Computed values

[PBEsol on HSE06 geometries] pseudomorphic Si0.5Ge0.5 layer on the Si(001) substrate, Ge vacancy (charge -1; spin moment 1 μB; 2.1 Å into the Si0.5Ge0.5 from the interface; nearest its centre are Si at 1.9 Å, Si at 1.9 Å and Ge at 2.1 Å) in a stack (remark: atoms' shifts narrowly missed their lab check; one small model of the interface): initial-state contribution to the defect-induced Ge 2p binding-energy shift of an atom 3.7 Å from the defect's center = -0.23 eV, mean initial-state Ge 2p core-level shift (CLS) in binding energy due to the defect for 3 atoms at 3.8 Å from its centre = -0.23 eV, initial-state contribution to the defect-induced Si 2p binding-energy shift of an atom 3.8 Å from the defect's center = -0.22 eV, mean initial-state Si 2p core-level shift (CLS) in binding energy due to the defect for 4 atoms at 3.9 Å from its centre = -0.34 eV, initial-state contribution to the defect-induced Si 2p binding-energy shift of an atom 4.4 Å from the defect's center = -0.19 eV
[r2SCAN] wurtzite GaN co-doped with Zn (25% of cation sites) and Ge (25% of cation sites), zero stress, single Ga24Zn12Ge12N48 SQS, monodomain state (remark: not checked against measurements): elastic constant C11 = 330 GPa, elastic constant C12 = 125 GPa, elastic constant C13 = 93 GPa, elastic constant C33 = 372 GPa, elastic constant C44 = 88 GPa
[HSE06 on r2SCAN geometries] indium zinc oxide (amorphous, 1 In per 2 Zn), In atom (bonded to 4 O; 3.87 Å from the defect) at an O vacancy with one H 2.4 Å away (charge -1; as H on metal; the missing O was bonded to 2 In and 2 Zn; the metals nearest to the vacant site are In at 1.8 Å, Zn at 2.2 Å, In at 2.4 Å, Zn at 2.4 Å and Zn at 3.5 Å) (remark: such values missed their lab check, which had only other elements; a learned potential made the glass; it may ionize in a larger cell; metals trap two of the electrons, and in HSE06 such forms are almost never as stable as charge +1): QCC C_Q for In-115 = 254 MHz
[r2SCAN molecular dynamics] GaN(0001) covered with ¾ Cl per top-layer Ga, recoil ejection of Cl from the surface, outermost Cl coordinated to 1 Ga of the surface, one run after a 4.642 eV kick straight out along the normal, lateral cell area 1.05 nm², 0 K: force on chlorine directed back towards the surface at 10.46 fs = 2.40 eV/Å, force on chlorine directed back towards the surface at 23.32 fs = 1.98 eV/Å, force on chlorine directed back towards the surface at 38.99 fs = 1.36 eV/Å, force on chlorine directed back towards the surface at 55.83 fs = 0.94 eV/Å, force on chlorine directed back towards the surface at 75.48 fs = 0.39 eV/Å